C1 Mo1 S1 Zr1 (P-6m2, hexagonal) by PBE => ρ_calc 6.775 g/cm3, ⟨dNN⟩ 2.319 Å, lattice parameter a 3.346 Å, unit-cell edge length c 11.69 Å, ⟨dNN⟩ (Zr site, 3-fold coordination) 2.298 Å
Mg1 O3 Pb1 (Pm-3m, cubic) by PBEsol => ρ_calc 6.418 g/cm3, ⟨dNN⟩ 2.256 Å, lattice parameter a 4.166 Å, ⟨dNN⟩ (Mg site, 12-fold coordination) 2.946 Å
Bi1 Ga1 Mn2 Pt2 (R3m, rhombohedral), spins alternating (10-10) planes by PBE => ρ_calc 10.76 g/cm3, ⟨dNN⟩ 2.598 Å
Hf3 La4 O12 (R-3, rhombohedral) by PBE => ρ_calc 8.096 g/cm3, ⟨dNN⟩ 2.144 Å, lattice parameter a 5.817 Å, unit-cell edge length c 26.94 Å, ⟨dNN⟩ (Hf site, 6-fold coordination) 2.098 Å